Computed values

Task: estimate the DFT (PBE) result for Ag₂Cu₂Al (No. 160).
Answer: density of states within about 0.2 eV of the Fermi energy 0.289 states/eV per atom

Task: estimate the PET-OMAD-S+D3(BJ) (machine-learned potential) result for SnZrS₄ (No. 164).
Answer: ΔE_f -1.1 eV/atom